DFT results

LiGaSe2 (P-4m2) was studied in DFT-PBEsol (remark: doubtful), where its total (electronic + ionic) dielectric constant equals 9. RhTiAs (F-43m) was studied in DFT-r2SCAN, where its total (electronic + ionic) dielectric constant equals 25. Within DFT-r2SCAN, Ga<sub>2</sub>STe<sub>2</sub> (Imm2) (at 2 GPa) is found to have a total (electronic + ionic) dielectric constant of 11. Within DFT-r2SCAN, wolframite-type TaScO<sub>4</sub> (-3% uniaxial strain along [010]) is found to have a total (electronic + ionic) dielectric constant of 22. Within DFT-r2SCAN, V<sub>2</sub>CaO<sub>6</sub> (C2/m) (+1% uniaxial strain along [001], other dimensions held) is found to have a total (electronic + ionic) dielectric constant of 11. Experiment gives unstrained V2CaO6 (monoclinic, C2/m) a static permittivity of 10.2 (ceramic, microwave frequency, 95.5% dense). CuScSSe (C2/m) was studied in DFT-PBEsol (remark: doubtful), where its total (electronic + ionic) dielectric constant equals 19. AlInLi<sub>2</sub>S<sub>4</sub> (I-4) was studied in DFT-PBEsol, where its total (electronic + ionic) dielectric constant equals 8. BaSrAg2S2Se (Cm) was studied in DFT-PBEsol (remark: doubtful), where its total (electronic + ionic) dielectric constant equals 13. Within DFT-r2SCAN, InAu2AsS4 (P1) (at 2 GPa) is found to have a total (electronic + ionic) dielectric constant of 14. ZnS (P3m1) (+2.4% biaxial strain in the (0001) plane, other dimensions held) was studied in DFT-PBEsol, where its total (electronic + ionic) dielectric constant equals 10. Experiment gives unstrained ZnS (phase not stated) a static permittivity of 8.32. Within r2SCAN+D3(BJ), InTe (R-3m) (remark: doubtful) is found to have a total (electronic + ionic) dielectric constant of 11. Within DFT-PBEsol, Sr<sub>2</sub>CN<sub>2</sub>F<sub>2</sub> (P-3m1) is found to have a total (electronic + ionic) dielectric constant of 7. Ag1 Cu2 Fr1 Se2 (C2/m) (+2% biaxial (010) strain at constant perpendicular cell length) was studied in DFT-r2SCAN, where its total (electronic + ionic) dielectric constant equals 7. LaC3O6H3 (R3m) was studied in DFT-r2SCAN, where its total (electronic + ionic) dielectric constant equals 7. Within DFT-r2SCAN, OsRbCsO<sub>2</sub>F<sub>4</sub> (Cm) (+1.5% biaxial strain in the (001) plane) is found to have a total (electronic + ionic) dielectric constant of 9. ordered Ba<sub>0.5</sub>Ca<sub>0.5</sub>N<sub>6</sub> (Pm) was studied in DFT-PBEsol, where its total (electronic + ionic) dielectric constant equals 9. Within DFT-PBEsol, Mg<sub>6</sub>Se<sub>5</sub>O (P31m) is found to have a total (electronic + ionic) dielectric constant of 8. Within DFT-PBEsol, InGaSe2 (Pmn21) (remark: doubtful) is found to have a total (electronic + ionic) dielectric constant of 23. KNaYScTe4 (P2/m) was studied in DFT-r2SCAN (remark: doubtful), where its total (electronic + ionic) dielectric constant equals 17. Within DFT-PBEsol, CuRb<sub>5</sub>Sb<sub>2</sub> (R-3m) (remark: doubtful) is found to have a total (electronic + ionic) dielectric constant of 15. HgNa<sub>2</sub>SiSe<sub>4</sub> (I-42m) was studied in DFT-PBEsol (remark: doubtful), where its total (electronic + ionic) dielectric constant equals 11. NaBrF<sub>2</sub> (P6<sub>3</sub>/mmc) was studied in DFT (LDA) (remark: doubtful), where its total (electronic + ionic) dielectric constant equals 6. Within DFT-r2SCAN, BaSrSn<sub>2</sub>N<sub>4</sub> (I-4) ([110] axis strained uniaxially by +1%) is found to have a total (electronic + ionic) dielectric constant of 16. GaNaGeSeS<sub>3</sub> (P1) was studied in DFT-r2SCAN, where its total (electronic + ionic) dielectric constant equals 8.